Crystal; System; Theory; Remark; Result
Ta solute at the Σ5(310)[001] STGB in bcc Mo; most compressed Mo substitutional site, solute coverage 1/0.78 nm⁻²; r2SCAN; this method missed its lab check; solute segregation energy, referenced to a substitutional site in bulk Mo (negative values favour segregation) 0.08 eV
a shorted capacitor of tetragonal (P4mm) BaTiO3 (001) between Rh-ended RhAl(001) electrodes; 17 cation planes thick, ending in TiO2, CsCl-type RhAl strained to fit the film, abrupt single-domain model; TASK on r2SCAN+rVV10 geometries; "the same calculation in r2SCAN+rVV10 missed its lab check; the electrode is strained by up to 5.7%; carriers spilled into the film in r2SCAN+rVV10, so barriers and fields reflect a pinned band edge, not the interface; includes any change in the interface's bonding"; ΔΦB for electrons (P away from electrode − P toward electrode) 0.60 eV
O vacancy with added H near the interface of orthorhombic Hf0.5Zr0.5O2(100) on amorphous SiO2; located 0.3 Å inside the orthorhombic Hf0.5Zr0.5O2 layer from interface 1; HSE06; "one site in one model; includes a wider rearrangement of the stack; not checked against measurements"; binding energy (positive if bound) relative to interstitial H 2.8 Å into the amorphous SiO2 (Fermi level at the CBM of orthorhombic Hf0.5Zr0.5O2) -0.43 eV
gas-phase formation of Rh(CH3O)(CO)2 and CH3CHCH2 from Rh(CH2CHCH2)(CO)2 and CH3OH by protonolysis; -; PBE0-D3(BJ)//ωB97X-D3(BJ); the same calculation in ωB97M-V missed its lab check on transition metals' reaction enthalpies; ΔH of reaction at 298 K 108.0 kJ/mol
amorphous Al2SiO5; one N2 molecule, at one cell's bottleneck, in a ring of 4 Al, 2 Si and 6 O atoms, centred 1.57 Å from the nearest atom of the undisturbed glass, closest contact N to O 2.40 Å; r2SCAN+rVV10; "a learned potential made the glass; bonds of the glass change; a lower path may be missing"; "hopping distance for the barrier crossing 4.7 Å; maximum displacement of any glass atom between the initial and final states of the hop 0.3 Å; energy barrier for that single jump from its higher-energy side at coarser settings 1.14 eV; activation energy for that single hop out of the deeper well (coarser computational settings) 2.61 eV"
clean (110) surface of tungsten; "reaction iPrOH → C3H7O* + H* (by C-H scission; iPrOH = isopropanol), 1.13 nm² periodic slab model"; optB88-vdW//r2SCAN+rVV10; "r2SCAN+rVV10 missed its lab check on barriers; a lower path may exist"; "activation energy Ea referenced to the adsorbed state 0.77 eV; ETS − E(separated reactants) -0.32 eV"
the gas-phase dissociative electron attachment e⁻ + SiMe(SH) → SiMe⁻ + SH; -; ωB97M-V//ωB97X-D3(BJ); not checked against measurements; thermodynamic threshold energy at 0 K 3.15 eV
gas-phase dissociation NEtMe⁻ → CH3NCHCH3 + H⁻; parent molecule: ethylmethylaminyl radical; ωB97M-V//ωB97X-D3(BJ); not checked against measurements; reaction energy for dissociation at 0 K 1.07 eV